Computed values

Within linear response in LDA, Sc₆Ta₃C₆S₂Br [P-3m1, No. 164] is found to have a largest Stoner factor of 0.35.